DFT results

At the LAK on r2SCAN geometries level, α-Ga2O3 (R-3c) with F at 4.17% of the O positions and a dopant density of 2.6 × 10²¹ /cm³ (periodic array of neutral dopants, at the undoped r2SCAN lattice, no spin-orbit coupling) (remark: not checked against measurements) shows a Fermi level position above the CBM of 1.774 eV.

At the LAK on r2SCAN geometries level, Ge-doped BAs (F-43m, 3.12% of B sites substituted, 1.1×10²¹ cm⁻³) (periodic array of neutral dopants, at the undoped r2SCAN lattice, no spin-orbit coupling) (remark: not checked against measurements) shows a Fermi level position above the CBM of 0.265 eV.

According to r2SCAN meta-GGA, yttrium-doped c-SrTiO3 (Pm-3m) (Y on 12.5% of Sr sites, 2.1×10²¹ Y atoms per cm³) (periodic array of neutral dopants, at the undoped r2SCAN lattice, no spin-orbit coupling) (remark: not checked against measurements; forms that distort the whole host were lower) has an εF − εc for the undoped host with a jellium background at matched electron concentration of 0.227 eV.

At the TASK on r2SCAN geometries level, tin-doped c-BN (F-43m) (Sn on 3.12% of B sites, 2.7×10²¹ Sn atoms per cm³) (periodic array of neutral dopants, at the undoped r2SCAN lattice, no spin-orbit coupling) (remark: not checked against measurements) shows an εF − εc for rigid undoped-host bands at matched electron concentration of 0.785 eV and a g(EF) of the undoped host in the rigid-band model at equal electron concentration of 5.5e+21 per eV per cm³.